Simulation summary

We ran DFT (LDA) on ScNb2B6 (space group P6/mmm, No. 191) and found that its average volume per atom is 9.0 Å³/atom.

We ran r2SCAN+rVV10 on LaTi2Ga2 (space group I4/mmm) and found that its total magnetic moment per atom is 0.47 Bohr magnetons per atom.

We ran DFT-HSE06 on ordered Zn0.75Cd0.25Te (space group Amm2, No. 38) and found that its lattice constant a is 4.430 Å, its b is 10.67 Å, its unit cell dimension c is 10.90 Å, its mass per unit volume is 5.280 g/cm³ and its nearest-neighbor distance averaged over all atoms is 2.676 Å.

We ran DFT-HSE06 on ScCuSTe (space group C2/m, No. 12) and found that its calculated band-gap energy is 0.92 eV.